Simulation summary

* Si, (Ge_Si + S_Si) complex, charge +1, spin 1/2, about C3v symmetry, nucleus: S with 3 Si at 2.34 Å, part of the defect, 2.87 Å from the atom with the most spin: HSE06 C_Q(³³S) 15.3 MHz, asymmetry parameter of the electric-field-gradient (EFG) tensor 0.00, integrated spin magnetization in the atom's Voronoi volume 0.056 electrons, site-projected net spin of s character (PAW sphere) 0.034 electrons, p-orbital spin population in the atom's PAW sphere 0.001 electrons, d-projected spin magnetization within the atom's PAW sphere 0.002 electrons
* cubic C (Fd-3m), (Be_C + S_C) complex, charge -1, spin 1/2, about Cs symmetry, nucleus: S with 3 C at 1.70 to 1.78 Å and 1 Be at 1.76 Å, part of the defect and with the most spin: HSE06 C_Q(³³S) 24.9 MHz, asymmetry parameter of the electric-field-gradient (EFG) tensor 0.86, integrated spin magnetization in the atom's Voronoi volume 0.283 electrons, site-projected net spin of s character (PAW sphere) 0.007 electrons, p-orbital spin population in the atom's PAW sphere 0.129 electrons, d-projected spin magnetization within the atom's PAW sphere 0.087 electrons